Computed values

Within DFT (r2SCAN), Ag24Au5 (I-43m) is found to have a volume of 17.7 Å3/atom.
Within DFT (r2SCAN), a (001) slab of Cs2CdGe4 (Fddd) is found to have a surface energy of 0.11 J/m2.
Eu3Hf3Sb4 (C2/m) was studied in DFT (r2SCAN), where its calculated energy band gap equals 0.00 eV.
strontium fluorotitanate (SrTiF6) (R-3) was studied in DFT (r2SCAN), where its crystal density equals 3.05 g/cm3, its decomposition energy ΔEd (compound minus competing phases) equals 13 meV/atom and its atomisation energy per atom equals 5.38 eV per atom.